Calculated properties

Ca2Zn5Si [Cmcm]
functional: r2SCAN meta-GGA
avg. Bader vol. (Ca): 13.9 Å^3
avg. Bader vol. (Zn): 19.0 Å^3
avg. Bader vol. (Si): 29.0 Å^3

orthorhombic Li4ZrF8 (lithium zirconium fluoride) [Pnma]
functional: r2SCAN meta-GGA
avg. Bader vol. (Li): 2.8 Å^3
avg. Bader vol. (Zr): 9.2 Å^3
avg. Bader vol. (F): 13.4 Å^3

monoclinic SrAu3Ge2 (strontium gold germanide) [C2/m]
functional: r2SCAN meta-GGA
avg. Bader vol. (Sr): 18.6 Å^3
avg. Bader vol. (Au): 23.9 Å^3
avg. Bader vol. (Ge): 18.9 Å^3

rhombohedral intermetallic Y4RhIr2 [R-3m]
functional: r2SCAN meta-GGA
avg. Bader vol. (Y): 15.9 Å^3
avg. Bader vol. (Rh): 23.8 Å^3
avg. Bader vol. (Ir): 34.8 Å^3

rhombohedral CoAlO3 (cobalt aluminum oxide) [R-3]
functional: r²SCAN+U
avg. Bader vol. (Co): 7.1 Å^3
avg. Bader vol. (Al): 3.2 Å^3
avg. Bader vol. (O): 10.8 Å^3

Ba2PdAuIn4 [Amm2]
functional: r2SCAN meta-GGA
avg. Bader vol. (Ba): 29.1 Å^3
avg. Bader vol. (Pd): 24.9 Å^3
avg. Bader vol. (Au): 28.3 Å^3
avg. Bader vol. (In): 28.4 Å^3

tetragonal intermetallic W3Al4 [I4/mmm]
functional: r2SCAN meta-GGA
avg. Bader vol. (W): 23.3 Å^3
avg. Bader vol. (Al): 9.2 Å^3

tetragonal intermetallic LaV2Ir2 [I4/mmm]
functional: r2SCAN meta-GGA
avg. Bader vol. (La): 20.9 Å^3
avg. Bader vol. (V): 11.0 Å^3
avg. Bader vol. (Ir): 26.0 Å^3

monoclinic intermetallic La3Ru2In3 [C2/m]
functional: r2SCAN meta-GGA
avg. Bader vol. (La): 24.3 Å^3
avg. Bader vol. (Ru): 22.9 Å^3
avg. Bader vol. (In): 29.3 Å^3

monoclinic YSb3Se6 [P2_1/m]
functional: r²SCAN+rVV10
avg. Bader vol. (Y): 15.2 Å^3
avg. Bader vol. (Sb): 25.1 Å^3
avg. Bader vol. (Se): 31.1 Å^3

cubic intermetallic TaCoCuGa [F-43m]
functional: r2SCAN meta-GGA
avg. Bader vol. (Ta): 13.9 Å^3
avg. Bader vol. (Co): 13.6 Å^3
avg. Bader vol. (Cu): 12.2 Å^3
avg. Bader vol. (Ga): 13.2 Å^3

monoclinic BaSrHfZrO6 [P2_1]
functional: r2SCAN meta-GGA
avg. Bader vol. (Ba): 22.1 Å^3
avg. Bader vol. (Sr): 16.8 Å^3
avg. Bader vol. (Hf): 9.8 Å^3
avg. Bader vol. (Zr): 9.9 Å^3
avg. Bader vol. (O): 14.0 Å^3

tetragonal Co2CuSi2 (cobalt copper silicide) [P4/mbm]
functional: r2SCAN meta-GGA
avg. Bader vol. (Co): 11.4 Å^3
avg. Bader vol. (Cu): 11.4 Å^3
avg. Bader vol. (Si): 10.5 Å^3

tetragonal ThOs2Ge2 (thorium osmium germanide) [I4/mmm]
functional: r2SCAN meta-GGA
avg. Bader vol. (Th): 21.3 Å^3
avg. Bader vol. (Os): 20.1 Å^3
avg. Bader vol. (Ge): 15.2 Å^3

tetragonal Ti2MoGe (titanium molybdenum germanide) [P4/mmm]
functional: r2SCAN meta-GGA
avg. Bader vol. (Ti): 10.7 Å^3
avg. Bader vol. (Mo): 20.6 Å^3
avg. Bader vol. (Ge): 20.4 Å^3

triclinic Ac2B4O9 [P-1]
functional: r2SCAN meta-GGA
avg. Bader vol. (Ac): 20.6 Å^3
avg. Bader vol. (B): 1.3 Å^3
avg. Bader vol. (O): 13.2 Å^3

orthorhombic RbTlSbF5 [Cmcm]
functional: r2SCAN meta-GGA
avg. Bader vol. (Rb): 24.5 Å^3
avg. Bader vol. (Tl): 29.2 Å^3
avg. Bader vol. (Sb): 19.4 Å^3
avg. Bader vol. (F): 15.3 Å^3

trigonal intermetallic SrCaNi3 [P3m1]
functional: r²SCAN+rVV10
avg. Bader vol. (Sr): 29.3 Å^3
avg. Bader vol. (Ca): 32.0 Å^3
avg. Bader vol. (Ni): 18.4 Å^3

MgZn12 [I4/mmm]
functional: r2SCAN meta-GGA
avg. Bader vol. (Mg): 7.0 Å^3
avg. Bader vol. (Zn): 15.7 Å^3

K2SnTe3 [Cmce]
functional: r²SCAN+rVV10
avg. Bader vol. (K): 22.5 Å^3
avg. Bader vol. (Sn): 24.2 Å^3
avg. Bader vol. (Te): 48.4 Å^3

cubic Sn4BiSb3 (tin bismuth antimonide) [Pm-3m]
functional: r²SCAN+rVV10
avg. Bader vol. (Sn): 26.2 Å^3
avg. Bader vol. (Bi): 31.8 Å^3
avg. Bader vol. (Sb): 32.1 Å^3

orthorhombic intermetallic CaZn6 [Pnma]
functional: r2SCAN meta-GGA
avg. Bader vol. (Ca): 13.5 Å^3
avg. Bader vol. (Zn): 16.8 Å^3

orthorhombic intermetallic Cr2Rh3Ir3 [Pmmm]
functional: r2SCAN meta-GGA
avg. Bader vol. (Cr): 9.1 Å^3
avg. Bader vol. (Rh): 14.1 Å^3
avg. Bader vol. (Ir): 16.1 Å^3

YScPd4Zn2 [R-3m]
functional: r2SCAN meta-GGA
avg. Bader vol. (Y): 14.6 Å^3
avg. Bader vol. (Sc): 9.9 Å^3
avg. Bader vol. (Pd): 20.9 Å^3
avg. Bader vol. (Zn): 14.1 Å^3

monoclinic MnNbRhSe4 (manganese niobium rhodium selenide) [Cm]
functional: r2SCAN meta-GGA
avg. Bader vol. (Mn): 12.1 Å^3
avg. Bader vol. (Rh): 16.4 Å^3
avg. Bader vol. (Nb): 13.4 Å^3
avg. Bader vol. (Se): 25.8 Å^3

orthorhombic Sc4CS2 [Cmmm]
functional: r2SCAN meta-GGA
avg. Bader vol. (Sc): 14.3 Å^3
avg. Bader vol. (C): 19.3 Å^3
avg. Bader vol. (S): 26.1 Å^3

rhombohedral CaIn2SnBr6 (calcium indium tin bromide) [R3]
functional: r²SCAN+rVV10
avg. Bader vol. (Ca): 13.8 Å^3
avg. Bader vol. (In): 34.6 Å^3
avg. Bader vol. (Sn): 23.6 Å^3
avg. Bader vol. (Br): 40.4 Å^3

tetragonal Ba2Au4GeSi3 [P-4m2]
functional: r2SCAN meta-GGA
avg. Bader vol. (Ba): 24.1 Å^3
avg. Bader vol. (Au): 24.5 Å^3
avg. Bader vol. (Ge): 18.2 Å^3
avg. Bader vol. (Si): 17.3 Å^3

rhombohedral Cu3ScSe3 (copper scandium selenide) [R-3]
functional: r2SCAN meta-GGA
avg. Bader vol. (Cu): 13.4 Å^3
avg. Bader vol. (Sc): 10.9 Å^3
avg. Bader vol. (Se): 26.1 Å^3

tetragonal SrRhCuSb2 (strontium rhodium copper antimonide) [P4/nmm]
functional: r2SCAN meta-GGA
avg. Bader vol. (Sr): 19.1 Å^3
avg. Bader vol. (Rh): 22.4 Å^3
avg. Bader vol. (Cu): 17.0 Å^3
avg. Bader vol. (Sb): 26.6 Å^3

monoclinic intermetallic La3NiSn3 [C2/m]
functional: r2SCAN meta-GGA
avg. Bader vol. (La): 25.7 Å^3
avg. Bader vol. (Ni): 19.8 Å^3
avg. Bader vol. (Sn): 33.6 Å^3

monoclinic Sr3Pt3Si (strontium platinum silicide) [C2/m]
functional: r2SCAN meta-GGA
avg. Bader vol. (Sr): 20.0 Å^3
avg. Bader vol. (Pt): 33.6 Å^3
avg. Bader vol. (Si): 14.8 Å^3